First-principles data

| Formula | Symmetry | Case | Functional | Remark | Result |
|---|---|---|---|---|---|
| V_O with NH added, near the amorphous SiO2/amorphous InGaZnO4 interface | - | 3.3 Å into the amorphous InGaZnO4 from interface 1 | DFT-r2SCAN | one site in one model; the glass itself may hold the carrier; the passivant doesn't stay bonded at the defect; includes a wider rearrangement of the stack; an unsure charge correction; its depth differs with its charge; the same calculation in HSE06 missed its lab check | ε(+6/+4) − E_VBM, a-InGaZnO4 0.27 eV; ε(+4/+2) − E_VBM, a-InGaZnO4 0.71 eV |
| wurtzite gallium mononitride | P63mc | S–vacancy complex (S_N–v_Ga), charge -2, Cs symmetry, local vibrational mode: the 2nd highest of 4, in a phonon gap | RPBE at r2SCAN's lattice | its lab check passed, but had no case like this | harmonic frequency 394 cm^-1 |
| bilayer of GaSe-type In2SeTe (Se-In-In-Te from the bottom) in AbbA BaaB stacking | - | sites lettered from the bottom, anions in capitals | r2SCAN+rVV10 | not checked against measurements | VBM energy at 0.15 of the way from Γ to K, with the vacuum level above the slab set to zero -5.374 eV; VBM weight on layer 1 from the bottom 60 %; VBM weight on layer 2 from the bottom 40 %; energy of the conduction band bottom at the zone centre with the top-side vacuum level set to zero -4.136 eV; contribution of layer 1 from the bottom to the conduction band minimum 35 %; contribution of layer 2 from the bottom to the conduction band minimum 65 % |
| e⁻ + Pt(OH)(acetylacetonate) → Pt(OH) + rearranged acetylacetonate⁺ + 2 e⁻ in the gas phase | - | acac: acetylacetonato | ωB97M-V//ωB97X-D3(BJ) | not checked against measurements | thermodynamic threshold (T = 0 K) 11.70 eV |